CsCl-type RuAl, (110) facet, t_film = 10.6 Å; DFT-PBE; surface energy 2.26 J/m²
WMo3 [Cmmm, orthorhombic], (010) facet, t_film = 6.7 Å; DFT-PBE; surface energy 3.03 J/m²
rock-salt AlN, (110) facet, t_film = 21.5 Å; LAK (remark: doubtful: it includes the strain energy of another functional's geometry); surface energy 3.43 J/m²
brannerite-type CdV2O6 [C2/m], (010) surface, 7.1 Å film; vdW-DF-C09 (remark: doubtful: it includes the strain energy of another functional's geometry); surface energy 0.93 J/m²
PtPdSi2 [Pmc2_1, orthorhombic], (010) facet, t_film = 6.1 Å; rev-vdW-DF2 (remark: doubtful: it includes the strain energy of another functional's geometry); surface energy 2.17 J/m²
MnSn2 [I4/mcm, tetragonal], (101) facet, t_film = 4.1 Å; DFT-PBEsol; surface energy 0.96 J/m²
GeSnO4 [P2_1/c, monoclinic], (001) facet, t_film = 7.7 Å; rigid-ion Morse (force field); surface energy 1.95 J/m²
WC-type MoN [P-6m2, hexagonal], (11-20) facet, t_film = 4.3 Å; DFT (LDA) (remark: doubtful: it includes the strain energy of another functional's geometry); surface energy 2.54 J/m²
CoNi2Si6 [Immm, orthorhombic], (100) facet, t_film = 5.6 Å; SevenNet-0 (machine-learned potential); surface energy 0.96 J/m²
Pb2Be2MgS5 [C2/m, monoclinic], (100) facet, t_film = 12.9 Å; DFT-PBE; surface energy 0.08 J/m²
ZnGeN2 [R3m, rhombohedral], (11-20) facet, t_film = 9.7 Å; DFT-r2SCAN; surface energy 1.31 J/m²
theta-Al2O3, (100) facet, t_film = 11.6 Å; DFT-PBE; surface energy 0.61 J/m² [experiment: Al2O3 (phase not stated): mean surface energy = 0.905 J/m² (polycrystal)]
B20 RhSn, (001) facet, t_film = 7.6 Å; rSCAN (remark: doubtful: it includes the strain energy of another functional's geometry); surface energy 1.00 J/m²
awaruite (Ni3Fe), (111) facet, t_film = 4.0 Å; DFT-PBEsol; surface energy 2.39 J/m²
Mg3Zn2O5 [I4/mmm, tetragonal], (110) facet, t_film = 4.2 Å; DFT-PBEsol; surface energy 0.89 J/m²
CuO [P4_2/mmc, tetragonal], (101) facet, t_film = 5.1 Å; DFT (LDA) (remark: doubtful: it includes the strain energy of another functional's geometry); surface energy 0.87 J/m²
CoCu5 [P2/m, monoclinic], (001) facet, t_film = 18.5 Å; RPBE (remark: doubtful: it includes the strain energy of another functional's geometry); surface energy 1.50 J/m²
CaGa2 [P6_3/mmc, hexagonal], (10-10) facet, t_film = 15.7 Å; DFT-PBE; surface energy 1.20 J/m²
Mn2ZnAl [P4/mmm], (110) surface, 5.7 Å film; DFT-PBE (remark: doubtful: it includes the strain energy of another functional's geometry); surface energy 1.98 J/m²
HfTiSi2 [Pmn2_1, orthorhombic], (010) facet, t_film = 13.3 Å; DFT-PBE (remark: doubtful: it includes the strain energy of another functional's geometry); surface energy 2.60 J/m²
ScAuGe [P4/nmm, tetragonal], (100) facet, t_film = 9.5 Å; DFT-PBE; surface energy 0.69 J/m²
Cd2ZnS2Se [Imm2, orthorhombic], (010) facet, t_film = 12.2 Å; Stillinger-Weber (force field); surface energy 0.93 J/m²
Li2AgCl3 [Immm, orthorhombic], (010) facet, t_film = 13.1 Å; revPBE (remark: doubtful: it includes the strain energy of another functional's geometry); surface energy -0.03 J/m²
fcc Co, (110) facet, t_film = 5.0 Å; SevenNet-l3i5 (machine-learned potential); surface energy 2.57 J/m² [experiment: Co (Fm-3m): mean surface energy = 2.282 J/m² (high temperature, near melting point)]